{"compound": "triclinic C₆H₂B₂Cl₂O₄", "space_group": "#2", "method": "BEEF-vdW", "remark": "doubtful", "hole mass (harmonic mean over directions) [m_e]": 2.181}
{"compound": "tetragonal Cs₂N₃Br", "space_group": "#127", "method": "SevenNet-0 (machine-learned potential)", "lowest optical phonon at the zone centre (negative if imaginary) [cm⁻¹]": 32.05}
{"compound": "monoclinic InSe", "space_group": "#12", "method": "optPBE-vdW", "volume [Å³ per atom]": 28.9}
{"compound": "cubic V₆GeSn", "space_group": "#200", "system": "at 6 GPa", "method": "DFT-r2SCAN", "volume [Å³ per atom]": 13.8}
{"compound": "BaLaTi2C5", "space_group": "P4/mmm", "method": "DFT (LDA)", "density of states within about 0.2 eV of the Fermi level [states/eV per atom]": 0.469}
{"compound": "trigonal Fe₃Al₂Si", "space_group": "#164", "method": "DFT-PBEsol", "volume [Å³ per atom]": 11.0}
{"compound": "V5CrFe4", "space_group": "P4/mmm", "method": "rVV10", "bulk modulus [GPa]": 215}
{"compound": "Mg5SnS5Se", "space_group": "Pm", "method": "PET-OMat-S (machine-learned potential)", "bulk modulus [GPa]": 66}